Computed values

DFT-PBEsol gives hydrogen at the coincidence interface of copper (111) with silicon-terminated 3C-SiC(111) (Γ = 1/0.72 atoms/nm², 13:9 interface supercell, twisted by 13.9°, SiC lattice strained -1.4% and -1.4%) (remark: not checked against measurements; an idealized interface, with no sites tried inside the SiC) an E_seg,min (from a bulk Cu interstitial site, negative if bound) of -0.13 eV. rev-vdW-DF2 gives MoHCp adsorbed on Mo(111) a net atoms-in-molecules (AIM) charge of the adsorbate of -0.37 e, a ΔΦ upon adsorption (1 adsorbate per 1.2 nm²) of -0.40 eV and a highest unscaled harmonic adsorbate frequency ω_max of 3156 cm^-1. ωB97M-V/SMD//B3LYP-D4 with no outer waters predicts that the aqueous conversion of [Hg(C2H3N3)(H2O)5]²⁺ (octahedral, singlet, ligand bound by 1 ring N, protonated at ring N) to [Hg(C2H3N3)(H2O)4]²⁺ (trigonal bipyramidal, singlet, ligand bound by 1 ring N, protonated at ring N) (balanced by liquid water; ligand, in any protonation state: 1,2,4-triazole) (remark: not checked against measurements) has a ΔG° at 25 °C of -1.3 kJ/mol. RPBE on r²SCAN geometries predicts that Ir on the Al site (IrAl) in copper dialuminide (CuAl₂) (I4/mcm, tetragonal) (Δμi ≤ 0 and vacancy E_f ≥ 0 as the only bounds on the rich limits, no limits from other compounds) (remark: not checked against measurements) has an E_sol(Ir), Cu-rich, μ_Ir = E_bulk(Ir) of -0.43 eV and an E_sol(Ir), Al-rich, μ_Ir = E_bulk(Ir) of -0.20 eV. r²SCAN+rVV10 predicts that GaMe3 adsorbed on fluorinated bixbyite In2O3(111), with 3.4 bridging F per nm² (coverage 0.56 per nm², intact) (remark: not checked against measurements; at best metastable, as a reacted form is lower in r2SCAN+rVV10) has an adsorption energy E_ads (negative = exothermic) of -1.41 eV. HISS gives interstitial H in β-Si3N4 (P63/m) (net spin 1 μB at charge 0 and 0 μB at charge -1, in a metastable form at charge 0) (remark: one charge is never the lowest (negative U); such values missed their lab check) a lattice relaxation energy in charge state 0, starting from the relaxed structure of charge state -1 of 1.67 eV, a Huang-Rhys parameter for charge state 0, from the relaxed geometry of charge state -1 of 24, a ħΩ (charge 0, 0/-1 configuration coordinate) of 65 meV, a lattice relaxation energy in charge state -1, starting from the relaxed structure of charge state 0 of 2.01 eV, a Huang-Rhys parameter for charge state -1, from the relaxed geometry of charge state 0 of 23 and a ħΩ (charge -1, 0/-1 configuration coordinate) of 84 meV. r²SCAN+rVV10 gives a (001)-oriented SrRuO₃/P4mm-BaTiO₃/SrRuO₃ heterostructure with RuO₂-terminated electrodes under short-circuit boundary conditions (17 cation planes thick, ending in BaO, cubic perovskite SrRuO3 strained to fit the film, abrupt single-domain model, with Sr in place of all the outermost cations at its top interface, polarized away from the top interface, at the interface that the polarization points toward) (remark: not checked against measurements) an O(film)–Ru(electrode) contacts per unit interface area of 6.4 per nm², a shortest O(film)–Ru(electrode) distance of 2.05 Å, a mean interfacial bond length between film O and electrode Ru of 2.05 Å, a Ba(film)–O(electrode) contacts per unit interface area of 25.4 per nm², a shortest Ba(film)–O(electrode) distance of 2.81 Å and a mean interfacial bond length between film Ba and electrode O of 2.81 Å. HSE06//r²SCAN+rVV10 gives the removal of one surface atom as TiBr4(g) on previously adsorbate-free (110) face of rutile-structure TiO₂ loaded with 3.5 HBr per square nanometer (lateral cell area of 1.15 nm²) (remark: not checked against measurements; an upper bound; sensitive to the slab's thickness) an energy cost of removal at the easiest site found, with any ligands abstracted from the surface of 3.37 eV. r²SCAN+rVV10 gives single Re atom on defective monolayer h-BN (free-standing, 4-atom vacancy: one B and its three first neighbours) (landing site, 68 atoms in the sheet supercell) a HOMO energy relative to the vacuum level on the atom's side of -4.59 eV and an ε_LUMO relative to E_vac on the atom's side of -3.00 eV. RPBE ΔSCF on r²SCAN+rVV10 geometries gives a Cl atom (in Cl2Sn; bonded to Sn, and to Ni of the surface) of reacted SnCl4 (split into Cl2Sn (on Ni and Si) and 2 × Cl (on Si)) on pristine (010) facet of Pnma NiSi (smallest lattice constant b) (adsorption density 0.89 nm⁻²) (remark: not checked against measurements; the thin slab distorts; the surface is metastable, as it has a lower form; other products may be lower) a Cl 2p3/2 BE shift (after adding the work function of the surface without adsorbates, reference: Cl attached to Sn in SnCl₄ vapor) of -3.54 eV. RPBE on rescaled rev-vdW-DF2 geometries predicts that substitutional I on one Al site 1.1 Å below the Al-terminated Al₃Ti(110) surface (I displaced from the lattice site after relaxation) (remark: the same calculation in rev-vdW-DF2 missed its lab check on pure metals) has an E_f(I_Al) vs. HI(g) − 0.5 H₂(g) and solid Al of 0.91 eV and an energy of the impurity at this site relative to the same kind of site 4.0 Å deep (negative means more stable here) of -1.93 eV. HSE06 ΔSCF on r²SCAN+rVV10 geometries gives a surface F atom (bonded to Al; level with the surface's top heavy atom; one of 10 alike) of fluorinated α-Al2O3(1-102), with 8.2 terminal F and 8.2 bridging F per nm² (remark: its lab check passed, but had no case like this; the surface is metastable, as it has a lower form) an EB(F 1s) (E_vac = 0, calibrated to one experimental line) of 692.79 eV. HSE06 (partly with r²SCAN force constants) + T-matrix and Boltzmann transport gives Er at a substitutional site (ErSi) in diamond cubic silicon (q = -1, Er relaxed off-site, no electron–phonon scattering, defect density 1e20 cm⁻³) (remark: the same calculation in r2SCAN missed its lab check on dopants that give free carriers; from a small supercell, whose images affect the defect strongly; rough, as an atom is too loosely held to be harmonic) a lattice thermal conductivity κL at 200 K of 44.4 W/m·K, a lattice thermal conductivity κL at 400 K of 31.9 W/m·K and a lattice thermal conductivity κL at 600 K of 25.6 W/m·K. RPBE//rev-vdW-DF2 gives Co(tmeda) adsorbed on Si-terminated CoSi2(111) (tmeda: tetramethylethylenediamine) (remark: the same calculation in rev-vdW-DF2 missed its lab check) a reaction energy to form it from solid cobalt and gaseous CH₄, NH₃ and H₂ of 6.59 eV. rev-vdW-DF2 gives the band of the O-H stretch of OH bonded to Mo (one mode per cell) at the reacting site after the step O-MoCl4* + H2O + H2O → O-MoCl3(OH)* + HCl + H2O (earlier: MoCl5 binds at O-H and loses Cl as HCl) on α-cristobalite SiO₂(101) slab bearing 4.9 single silanols (≡Si-OH) per square nanometer of surface (lateral cell size 1.6 nm²) (remark: such values missed their lab check in r2SCAN+rVV10; the product may have lower forms) a ν̃_harm of 3545 cm^-1. ωB97X-D3(BJ) gives the reactant complex of the gas-phase reaction Hf(N(CH3)2)3Cp + Si(OH)(NH2)3 → Hf(OSi(NH2)3)(N(CH3)2)2Cp + HN(CH3)2 (singlet; second reactant: a molecular model of a silanol on nitride; surface modeled: silicon nitride) a Hf-N bond length (bond that breaks during the reaction) of 2.11 Å, a Mayer bond order of the reaction's scissile Hf–N bond of 0.81, a H-O bond length (bond that breaks during the reaction) of 0.99 Å, a Mayer bond order of the reaction's scissile H–O bond of 0.81, a distance between the Hf and O atoms that become bonded in the reaction of 3.84 Å and a Hf–O Mayer BO (bond made in the reaction) of 0.06.